Computed values

Calculations on monoclinic MnCu₂Zn₆(010) surface (#12) (5.7 Å thick film) with vdW-DF-cx (remark: not the ground state) yield a density of states within about 0.2 eV of the Fermi level of 0.486 states/eV per atom, a spin polarisation near the Fermi level of -26.41 % and a largest spin moment on one atom of 3.800 μB. With r2SCAN-L, we obtain for tetragonal Ir₃Ni (#123) a density of states within about 0.2 eV of the Fermi level of 1.056 states/eV per atom and a mean Fermi velocity of 4.280 10⁵ m/s. With HSEsol, we obtain for the (100) surface of HfNi2B2 (I4/mmm) (5.1 Å film) a density of states within about 0.2 eV of the Fermi level of 0.547 states/eV per atom. With DFT-PBEsol, we obtain for tetragonal La₂BiTe(101) surface (#141) (11.6 Å thick film) a density of states within about 0.2 eV of the Fermi level of 0.451 states/eV per atom. With r2SCAN+SOC, we obtain for tetragonal TaNbMo₂(110) surface (#123) (9.0 Å thick film) a density of states within about 0.2 eV of the Fermi level of 0.856 states/eV per atom. Calculations on the (100) surface of CaPtSiGe2 (I4mm) (17.4 Å film) with DFT (LDA) yield a density of states within about 0.2 eV of the Fermi level of 0.314 states/eV per atom. Calculations on tetragonal Nb₄VGa₃(101) surface (#140) (8.9 Å thick film) with DFT-PBEsol yield a density of states within about 0.2 eV of the Fermi level of 0.955 states/eV per atom. Calculations on VRuAg2 (P4/nmm) with DFT-PBEsol yield a density of states within about 0.2 eV of the Fermi level of 0.503 states/eV per atom, a shear modulus (Hill average) of 65.10 GPa, a Young's modulus (Hill average) of 171.6 GPa, an elastic constant C11 of 273.6 GPa, an elastic constant C12 of 95.36 GPa and an elastic constant C13 of 128.4 GPa. Calculations on monoclinic La₃GaO(010) surface (#12) (8.7 Å thick film) with DFT-HSE06 yield a density of states within about 0.2 eV of the Fermi level of 0.646 states/eV per atom. With optB88-vdW, we obtain for the (100) surface of BaNiGe (Pnma) (8.8 Å film) a density of states within about 0.2 eV of the Fermi level of 0.810 states/eV per atom. Calculations on tetragonal CaAg₂Ga₂(100) surface (#129) (8.6 Å thick film) with GAM (remark: doubtful) yield a density of states within about 0.2 eV of the Fermi level of 0.549 states/eV per atom. Calculations on a thin film exposing the (100) face of TaCoNi₂ (~7 Å thick, outermost Co replaced by Fe) with DFT-r2SCAN yield a density of states within about 0.2 eV of the Fermi level of 0.999 states/eV per atom, a spin polarisation near the Fermi level of -22.72 % and a largest spin moment on one atom of 2.973 μB.